Simulation summary

We ran r²SCAN on orthorhombic Na2Mg(PO4)F (Pbcn, no. 60) and found that its mean Bader basin volume (Na) is 8.3 Å³, its mean Bader basin volume (Mg) is 4.6 Å³, its mean Bader basin volume (P) is 2.8 Å³, its mean Bader basin volume (O) is 16.6 Å³ and its mean Bader basin volume (F) is 13.0 Å³.
We ran r2SCAN+rVV10 on monoclinic C5H9Br3O2 (P2_1/m, no. 11) and found that its mean Bader basin volume (C) is 7.6 Å³, its mean Bader basin volume (H) is 6.1 Å³, its mean Bader basin volume (O) is 13.3 Å³ and its mean Bader basin volume (Br) is 33.1 Å³.
We ran r²SCAN on hexagonal BiSc4N2S (P-6m2, no. 187) and found that its mean Bader basin volume (Bi) is 32.3 Å³, its mean Bader basin volume (Sc) is 10.4 Å³, its mean Bader basin volume (N) is 15.8 Å³ and its mean Bader basin volume (S) is 22.6 Å³.
We ran r²SCAN on SrMg3(CO3)4 (R32) and found that its mean Bader basin volume (Sr) is 16.0 Å³, its mean Bader basin volume (Mg) is 4.7 Å³, its mean Bader basin volume (C) is 2.9 Å³ and its mean Bader basin volume (O) is 14.0 Å³.
We ran r²SCAN on orthorhombic ordered Mg1.5Zn1.5Ga4 (Immm, no. 71) and found that its mean Bader basin volume (Mg) is 7.1 Å³, its mean Bader basin volume (Zn) is 16.8 Å³ and its mean Bader basin volume (Ga) is 21.6 Å³.
When cubic Sc2CuZn (Fm-3m, no. 225) is calculated with r²SCAN, the mean Bader basin volume (Sc) is 11.9 Å³, the mean Bader basin volume (Cu) is 23.3 Å³ and the mean Bader basin volume (Zn) is 23.8 Å³.
We ran r²SCAN on tetragonal TiTa3 (P4/mmm, no. 123) and found that its mean Bader basin volume (Ti) is 11.4 Å³ and its mean Bader basin volume (Ta) is 20.0 Å³.
We ran r²SCAN on Pd4Au2Ga (P1) and found that its mean Bader basin volume (Pd) is 15.7 Å³, its mean Bader basin volume (Au) is 17.7 Å³ and its mean Bader basin volume (Ga) is 11.6 Å³.
We ran r²SCAN on orthorhombic RbSnH3 (Pnma, no. 62) and found that its mean Bader basin volume (Rb) is 29.8 Å³, its mean Bader basin volume (Sn) is 34.0 Å³ and its mean Bader basin volume (H) is 13.7 Å³.
We ran r²SCAN on orthorhombic BaLaGe2 (Cmcm, no. 63) and found that its mean Bader basin volume (Ba) is 32.7 Å³, its mean Bader basin volume (La) is 29.1 Å³ and its mean Bader basin volume (Ge) is 30.3 Å³.
When orthorhombic Y4CoPt3 (Pmm2, no. 25) is calculated with r²SCAN, the mean Bader basin volume (Y) is 15.8 Å³, the mean Bader basin volume (Pt) is 29.8 Å³ and the mean Bader basin volume (Co) is 24.1 Å³.
We ran r2SCAN+U on tetragonal CrZrSbO6 (P4_2nm, no. 102) and found that its mean Bader basin volume (Cr) is 8.0 Å³, its mean Bader basin volume (Zr) is 10.0 Å³, its mean Bader basin volume (Sb) is 8.9 Å³ and its mean Bader basin volume (O) is 12.8 Å³.
We ran r2SCAN+rVV10 on monoclinic Ba4RhI5 (C2/m, no. 12) and found that its mean Bader basin volume (Ba) is 29.3 Å³, its mean Bader basin volume (Rh) is 42.1 Å³ and its mean Bader basin volume (I) is 56.8 Å³.
When rhombohedral Y2Zn16In (R3m, no. 160) is calculated with r²SCAN, the mean Bader basin volume (Y) is 16.5 Å³, the mean Bader basin volume (Zn) is 15.5 Å³ and the mean Bader basin volume (In) is 20.6 Å³.
When monoclinic Ba2AuBi2 (C2/m, no. 12) is calculated with r2SCAN+rVV10, the mean Bader basin volume (Ba) is 29.9 Å³, the mean Bader basin volume (Au) is 32.2 Å³ and the mean Bader basin volume (Bi) is 44.0 Å³.
We ran r²SCAN on monoclinic Ni3AlSi (C2/m, no. 12) and found that its mean Bader basin volume (Ni) is 13.0 Å³, its mean Bader basin volume (Al) is 5.2 Å³ and its mean Bader basin volume (Si) is 11.1 Å³.
We ran r²SCAN on tetragonal Ti2AgAu (P4mm, no. 99) and found that its mean Bader basin volume (Ti) is 13.1 Å³, its mean Bader basin volume (Ag) is 19.1 Å³ and its mean Bader basin volume (Au) is 21.9 Å³.
We ran r²SCAN on tetragonal Ti3CuZn12 (P4/mmm, no. 123) and found that its mean Bader basin volume (Ti) is 11.1 Å³, its mean Bader basin volume (Cu) is 13.3 Å³ and its mean Bader basin volume (Zn) is 15.1 Å³.
We ran r2SCAN+rVV10 on RbMgAuS2 (Cmme) and found that its mean Bader basin volume (Rb) is 28.0 Å³, its mean Bader basin volume (Mg) is 6.0 Å³, its mean Bader basin volume (Au) is 26.4 Å³ and its mean Bader basin volume (S) is 32.4 Å³.
We ran r²SCAN on orthorhombic AgAu6Ga2 (Amm2, no. 38) and found that its mean Bader basin volume (Ag) is 15.8 Å³, its mean Bader basin volume (Au) is 19.0 Å³ and its mean Bader basin volume (Ga) is 13.7 Å³.
When orthorhombic CaNi2Zn10 (Fmmm, no. 69) is calculated with r²SCAN, the mean Bader basin volume (Ca) is 13.1 Å³, the mean Bader basin volume (Ni) is 13.4 Å³ and the mean Bader basin volume (Zn) is 15.0 Å³.
We ran r²SCAN on Ba2Ag6ZnGa (R-3m) and found that its mean Bader basin volume (Ba) is 30.0 Å³, its mean Bader basin volume (Ag) is 25.4 Å³, its mean Bader basin volume (Zn) is 18.5 Å³ and its mean Bader basin volume (Ga) is 17.8 Å³.
We ran r²SCAN on AgBiSF2 (Cmcm) and found that its mean Bader basin volume (Ag) is 27.8 Å³, its mean Bader basin volume (Bi) is 18.8 Å³, its mean Bader basin volume (S) is 23.8 Å³ and its mean Bader basin volume (F) is 14.0 Å³.
When Ti4CN (P2/m) is calculated with r²SCAN, the mean Bader basin volume (Ti) is 13.0 Å³, the mean Bader basin volume (C) is 13.2 Å³ and the mean Bader basin volume (N) is 11.4 Å³.
When tetragonal LaTiAs (P4/nmm, no. 129) is calculated with r²SCAN, the mean Bader basin volume (La) is 26.5 Å³, the mean Bader basin volume (Ti) is 14.1 Å³ and the mean Bader basin volume (As) is 28.1 Å³.
When monoclinic LiCu2MnCl6 (C2/c, no. 15) is calculated with r2SCAN+U, the mean Bader basin volume (Li) is 3.7 Å³, the mean Bader basin volume (Cu) is 13.8 Å³, the mean Bader basin volume (Mn) is 11.4 Å³ and the mean Bader basin volume (Cl) is 28.0 Å³.
We ran r²SCAN on La(SeO3)F (P-1) and found that its mean Bader basin volume (La) is 19.1 Å³, its mean Bader basin volume (Se) is 19.0 Å³, its mean Bader basin volume (O) is 17.8 Å³ and its mean Bader basin volume (F) is 19.1 Å³.
We ran r2SCAN+rVV10 on hexagonal Y6TiBi2 (P-62m, no. 189) and found that its mean Bader basin volume (Y) is 21.8 Å³, its mean Bader basin volume (Ti) is 43.5 Å³ and its mean Bader basin volume (Bi) is 45.1 Å³.
When Fr2NaGaF6 (R-3m) is calculated with r²SCAN, the mean Bader basin volume (Fr) is 36.0 Å³, the mean Bader basin volume (Na) is 8.3 Å³, the mean Bader basin volume (Ga) is 6.5 Å³ and the mean Bader basin volume (F) is 14.9 Å³.
We ran r²SCAN on rhombohedral TiTa3Cr8 (R3m, no. 160) and found that its mean Bader basin volume (Ti) is 10.0 Å³, its mean Bader basin volume (Ta) is 15.6 Å³ and its mean Bader basin volume (Cr) is 13.2 Å³.
When Au5Sn4Sb (R-3m) is calculated with r²SCAN, the mean Bader basin volume (Au) is 25.2 Å³, the mean Bader basin volume (Sn) is 20.4 Å³ and the mean Bader basin volume (Sb) is 22.7 Å³.
We ran r2SCAN+rVV10 on triclinic CsPb2GaCl8 (P-1, no. 2) and found that its mean Bader basin volume (Cs) is 37.0 Å³, its mean Bader basin volume (Pb) is 24.3 Å³, its mean Bader basin volume (Ga) is 8.9 Å³ and its mean Bader basin volume (Cl) is 30.9 Å³.